Simulation summary

orthorhombic HfZrVN₃ (space group Imm2), (010) slab, 6.7 Å thick by HSE -> net spin moment 0.37 Bohr magnetons per atom
tetragonal La₂Cr₂CSi₂ (space group I4/mmm), (100) slab, 4.0 Å thick by HSE -> net spin moment 0.86 Bohr magnetons per atom
Mn₃Ga₂Al₂, (100)-oriented film, about 8 Å thick, orientation given in the ordered crystal's axes, with thallium in place of the outermost aluminum by LDA -> net spin moment 1.24 Bohr magnetons per atom
ZrMnGe, (001)-oriented film, about 14 Å thick, orientation given in the ordered crystal's axes, with tantalum in place of the outermost zirconium by HSEsol -> net spin moment 0.78 Bohr magnetons per atom
double perovskite La₂CoPtO₆, (010) slab, 5.8 Å thick by GGA-PBEsol -> net spin moment 0.30 Bohr magnetons per atom
tetragonal MnCo₈ (space group I4/mmm), (001) slab, 3.5 Å thick by r²SCAN -> net spin moment 2.15 Bohr magnetons per atom
Mg₂Ru₂Sn, (100)-oriented film, about 10 Å thick, orientation given in the ordered crystal's axes, with cadmium in place of the outermost magnesium by GGA-PBEsol -> net spin moment 0.06 Bohr magnetons per atom
rhombohedral Zr₃VTe₈ (space group R3̄m), two-dimensional (2D) nanosheet, layer number N = 1 by LDA -> net spin moment 0.13 Bohr magnetons per atom
tetragonal TiPd₄Ni₃Ge₄ (space group P4̄2m), (001) slab, 19.2 Å thick by GGA-PBEsol -> net spin moment 0.02 Bohr magnetons per atom
orthorhombic Ni₅Ge (space group Cmme), (110) slab, 8.1 Å thick by r²SCAN -> net spin moment 0.41 Bohr magnetons per atom
monoclinic MoWCo₃Pt₄ (space group Cm) by GGA-PBEsol -> net spin moment 0.31 Bohr magnetons per atom
Sr2PbO4-type manganese(II) orthogermanate by GGA-PBEsol (remark: not the ground state) -> net spin moment 1.42 Bohr magnetons per atom
trigonal CrCdO₆I (space group P312), (112̄0) slab, 5.1 Å thick by HSE (remark: not the ground state) -> net spin moment 0.11 Bohr magnetons per atom
VPd3, (111) film, about 11 Å thick, with Zn for the outermost Pd by GGA-PBEsol -> net spin moment 0.53 Bohr magnetons per atom
RbCrSe2 (space group R3m) by mBEEF -> net spin moment 0.75 Bohr magnetons per atom
PuI3 (space group Cmcm), sheet, 1 layer by rVV10+U -> net spin moment 1.25 Bohr magnetons per atom
cubic MnRuRhGe (space group F4̄3m) by GGA-PBEsol -> net spin moment 1.01 Bohr magnetons per atom
tetragonal LaMnIn₅ (space group P4/mmm) by r²SCAN -> net spin moment 0.50 Bohr magnetons per atom
tetragonal NpNi₂Ge₂ (space group I4/mmm), (100) slab, 6.0 Å thick by rVV10 (remark: not the ground state) -> net spin moment 0.84 Bohr magnetons per atom
rhombohedral PtNiO₂ (space group R3̄m), (112̄0) slab, 8.5 Å thick by r²SCAN (remark: not the ground state) -> net spin moment 0.21 Bohr magnetons per atom
trigonal KFeMo₂O₈ (space group P3̄m1), (101̄0) slab, 14.8 Å thick by LDA+U -> net spin moment 0.42 Bohr magnetons per atom
Mn3N2, (101) film, about 11 Å thick by HSE03 (remark: not the ground state) -> net spin moment 1.90 Bohr magnetons per atom
PtNi2 (space group C2/m), (100) surface, 7.7 Å film by HSE (remark: doubtful: the cells may be in different spin or electronic states, so their differences needn't come from the stated change) -> net spin moment 0.88 Bohr magnetons per atom
tetragonal Fe₂Al (space group I4/mmm) by GGA-PBEsol (remark: doubtful: it relaxed to a cell whose proportions differ from the given one's by over 8%) -> net spin moment 1.17 Bohr magnetons per atom
orthorhombic AgCuF₃ (space group Pnma), (100) slab, 8.3 Å thick by r²SCAN (remark: doubtful) -> net spin moment 0.20 Bohr magnetons per atom
Mg3La2Pd2, (100) film, about 14 Å thick (on the ordered crystal's own axes), with Ce for the outermost La by GGA-PBEsol -> net spin moment 0.15 Bohr magnetons per atom
CoNi4 (space group I4/m), (001) surface, 6.9 Å film by GGA-PBEsol -> net spin moment 0.90 Bohr magnetons per atom
PdNi5 (space group P-62m), (10-10) surface, 15.1 Å film by v2-sregTM -> net spin moment 0.64 Bohr magnetons per atom
FeSn, (10-11) film, about 8 Å thick, with Pb for the outermost Sn by LDA -> net spin moment 0.96 Bohr magnetons per atom
orthorhombic GdSn₂ (space group Cmcm) by GGA-PBEsol -> net spin moment 2.35 Bohr magnetons per atom
Cs2UI6 (space group Fm-3m) by r²SCAN -> net spin moment 0.22 Bohr magnetons per atom
Cs2IrFCl5 (space group I4mm), (100) surface, 3.6 Å film by r²SCAN -> net spin moment 0.11 Bohr magnetons per atom